Calculated properties

bare rutile SnO2(110), ordered monolayer of the amine C10H6F17N (R-NH2 → RNH2*, R = 1H,1H,2H,2H-perfluorodecyl)
functional: optB88-vdW on rev-vdW-DF2 geometries
remark: not checked against measurements; sensitive to the slab's thickness; a small difference, which magnifies errors
grafting energy per additional molecule between grafting densities of 1.86 and 2.33 nm⁻² (negative = favourable): -3.6 eV
grafting energy per additional molecule between grafting densities of 2.33 and 3.11 nm⁻² (negative = favourable): -2.4 eV

amorphous gallium-zinc oxide (1:2 Ga:Zn), Zn atom (bonded to 4 O; 3.14 Å from the defect) at an O vacancy (charge 0; the missing O was bonded to 4 Zn; nearest metals Zn at 1.4 Å, Zn at 1.4 Å, Zn at 1.7 Å, Zn at 3.1 Å and Zn at 3.4 Å)
functional: LAK on r2SCAN geometries
remark: such values missed their lab check; a learned potential made the glass
nuclear quadrupole coupling constant C_Q of ⁶⁷Zn: 33.2 MHz

bare Pd(111), surface Pd atom (bonded to 9 Pd, and to Cl of the adsorbate; 0.1 Å above the adsorbate-free surface's top heavy atom; one of 6 alike) beside the adsorbed product of the step WCl5 → WCl4* + Cl*, coverage 0.95 per nm²
functional: RPBE ΔSCF on r2SCAN+rVV10 geometries
remark: its lab check passed, but had no case like this; the product may have lower forms
Pd 3d5/2 binding energy (referenced to the Fermi level, calibrated to one measured line): 334.93 eV
Pd 3d5/2 BE shift from the substrate signal: -0.16 eV

pristine Mo(110) slab, band of the bend of CH bonded to two C and Mo (mixed with the C-C stretch of CH bonded to two C and Mo; bend of CH bonded to two C and two Mo; the higher in wavenumber of 2 such; one mode per cell) at the reacting site before the step C5H5* → C5H4* + H* (earlier: Cp is adsorbed alone), 1.1 nm² cell
functional: rev-vdW-DF2
remark: not checked against measurements
infrared band strength per cell for out-of-plane polarisation: 0.0 km/mol

hcp Co in P63/mmc, Pd migration by the vacancy mechanism, path: the lowest for long-range travel, on Co's site, paired with a vacancy of Co
functional: GGA-PBEsol
remark: a rival form or path lies close; the same calculation in RPBE missed its lab check
migration volume ΔVm = ∂Em/∂P: 1.6 Å^3
biaxial strain sensitivity of the activation energy for migration, (001) plane, tension positive: -22 meV/%
lowest (signed) strain coefficient of the migration energy among orientations, under uniaxial tension along [100]: -44 meV/%
maximum strain derivative of the migration barrier over orientations, uniaxial stress along [100] (tensile strain positive): 53 meV/%

oxidation by aqueous H2SO5 of the Si-Si bond at a (100)-like Si(OH)2-Si edge site of the H-terminated Si10 cage model of silicon, 3 further explicit waters, etchant at 1 mol/L, its parts already together, multistep oxidation
functional: ωB97M-V/SMD//B3LYP-D4
remark: this method missed its lab check
maximum Gibbs energy rise from the reactants or any minimum to a later transition state at 25 °C: 80.0 kJ mol⁻¹
log₁₀(k_TST/s⁻¹) per bond (25 °C, [preassociated etchant] = 1 M): -1.2

oxygen interstitial in melt-quenched amorphous InGaZnO4 (270 K/ps), at a site where it rests at charge 0 as a peroxide ion, with O bonded to Zn at 2.00 Å, In at 2.09 Å, and O bonded to In at 2.12 Å, Zn at 2.27 Å, Zn at 2.32 Å
functional: HISS
remark: a learned potential made the glass; not checked against measurements, and a related check on crystals missed; one site in one model; includes a lasting rearrangement of the glass
(-2/0) level's depth below the conduction band minimum: 1.67 eV
(-2/0) level relative to the valence band maximum: 1.47 eV

the reactant complex of the gas-phase protolysis MoCp2Cl2 + HCl → MoCpCl3 + CpH, singlet
functional: ωB97X-D3(BJ)
H–C distance (bond formed in the reaction): 3.06 Å
bond order (Mayer) of the H–C bond formed on going from reactants to products: 0.00